First-principles data

aqueous complexation reaction [TiO(OH)₄]²⁻ + C₂H₆O₂ = [TiO(C₂H₄O₂)(OH)₂]²⁻ + 2 H₂O, ligand, in any protonation state: ethylene glycol / ωB97M-V/SMD//B3LYP-D4 with no outer waters (remark: not checked against measurements, and ωB97M-V/SMD's mean absolute error on binding constants is 9.3 log units) / log_10 K (25 °C) 2.1 / standard Gibbs free energy of reaction at 25 °C -12.3 kJ/mol
ligand exchange between [SiO₂(OH)₂]²⁻ and C₆H₆O₃ in water (yielding [SiO₂(C₆H₅O₃)(OH)]²⁻ + H₂O), ligand, in any protonation state: maltolate / PBE0-D3(BJ)/SMD//B3LYP-D4 with 12 explicit outer waters (remark: not checked against measurements, and ωB97M-V/SMD's mean absolute error on binding constants is 2.5 log units; a structure keeps a stray imaginary mode) / log_10 K (25 °C) 0.2
reaction of [Hf(C₅H₇O₂)(OH)₃(H₂O)] with C₅H₈O₂ in water to give [Hf(C₅H₇O₂)₂(OH)₂(H₂O)] and H₂O, ligand, in any protonation state: acetylacetonate / ωB97M-V/SMD//B3LYP-D4 with no outer waters (remark: not checked against measurements, and ωB97M-V/SMD's mean absolute error on binding constants is 9.3 log units) / log_10 K (25 °C) 3.0 / standard Gibbs free energy of reaction at 25 °C -17.1 kJ/mol
the aqueous equilibrium [Mo(OH)4(H2O)2] + C4H6O6 ⇌ [Mo(C4H3O6)(OH)(H2O)2] + 3 H2O, ligand, in any protonation state: L-tartrate / PBE0-D3(BJ)/SMD//B3LYP-D4 with 12 explicit outer waters (remark: not checked against measurements, and ωB97M-V/SMD's mean absolute error on binding constants is 2.5 log units) / log_10 K (25 °C) 11.3